First-principles data

cluster of 5 Pd atoms on the bare TiN(100) surface, lowest form found, unreacted with the surface by RPBE (remark: the same calculation in r2SCAN+rVV10 missed its lab check) → −E_form per atom of the adsorbed cluster, relative to isolated adatoms (positive = stable) 0.60 eV, E_(N−1) + E1 − EN (adsorbed clusters and isolated adatom) 0.83 eV, Eb/n relative to isolated gas-phase atoms (positive = bound) 2.46 eV, reaction energy for dissociation into adsorbed fragments of 3 and 2 atoms 1.43 eV
cluster of 2 Ir atoms on Si(100)-(2×1) whose dimers each bear one OH group and one H atom, with the OH groups confined to one side of the row, lowest form found, including any reaction with the surface by rev-vdW-DF2 (remark: the same calculation in r2SCAN+rVV10 missed its lab check; an atom lies within the surface; it reacts with the surface, and a lower structure may well be missing) → −E_form per atom of the adsorbed cluster, relative to isolated adatoms (positive = stable) 0.42 eV, formation energy per atom with respect to bulk metal 1.12 eV, Eb/n relative to isolated gas-phase atoms (positive = bound) 6.59 eV
In_3 on α-cristobalite SiO2(101) with 4.9 F/nm², lowest form found, unreacted with the surface by rev-vdW-DF2 (remark: the same calculation in r2SCAN+rVV10 missed its lab check; rests on an intact structure that is metastable against reacting with the surface; the flat form isn't level) → −E_form per atom of the adsorbed cluster, relative to isolated adatoms (positive = stable) 0.82 eV, E_(N−1) + E1 − EN (adsorbed clusters and isolated adatom) 1.36 eV, Eb/n relative to isolated gas-phase atoms (positive = bound) 1.09 eV
Bi_6 on clean α-Al2O3(0001), lowest form found, unreacted with the surface by rev-vdW-DF2 (remark: the same calculation in r2SCAN+rVV10 missed its lab check) → −E_form per atom of the adsorbed cluster, relative to isolated adatoms (positive = stable) 1.40 eV, E_(N−1) + E1 − EN (adsorbed clusters and isolated adatom) 1.77 eV, Eb/n relative to isolated gas-phase atoms (positive = bound) 2.50 eV, reaction energy for dissociation into adsorbed fragments of 4 and 2 atoms 0.74 eV, reaction energy for dissociation into adsorbed fragments of 3 and 3 atoms 1.02 eV
niobium cluster containing 2 atoms, supported on ruthenium(0001), lowest form found, unreacted with the surface by RPBE (remark: the same calculation in r2SCAN+rVV10 missed its lab check) → −E_form per atom of the adsorbed cluster, relative to isolated adatoms (positive = stable) -0.08 eV, E_(N−1) + E1 − EN (adsorbed clusters and isolated adatom) -0.15 eV, formation energy per atom with respect to bulk metal 0.07 eV, Eb/n relative to isolated gas-phase atoms (positive = bound) 6.31 eV
Rh_4 cluster on monolayer MoS2, lowest form found, unreacted with the surface by r2SCAN+rVV10 (remark: this method missed its lab check) → −E_form per atom of the adsorbed cluster, relative to isolated adatoms (positive = stable) 0.69 eV, formation energy per atom with respect to bulk metal 2.12 eV, Eb/n relative to isolated gas-phase atoms (positive = bound) 3.67 eV, reaction energy for dissociation into adsorbed fragments of 2 and 2 atoms 1.43 eV
cluster of 3 Co atoms on the clean (100) surface of distorted cubic TaN, lowest form found, unreacted with the surface by DFT (PBEsol) (remark: the same calculation in r2SCAN+rVV10 missed its lab check; a soft, vacancy-free slab, unlike the real crystal) → −E_form per atom of the adsorbed cluster, relative to isolated adatoms (positive = stable) 0.52 eV, E_(N−1) + E1 − EN (adsorbed clusters and isolated adatom) 0.72 eV, formation energy per atom with respect to bulk metal 1.40 eV, Eb/n relative to isolated gas-phase atoms (positive = bound) 4.42 eV